Calculated properties

Task: estimate the r2SCAN meta-GGA result for CaPdAu2 (space group R-3m).
Answer: volume-normalised absorption cross-section of a small spherical particle in water over 400–700 nm 23 μm²/μm³ and volume-normalised absorption cross-section of a small spherical particle in water over 700–1350 nm 5.6 μm²/μm³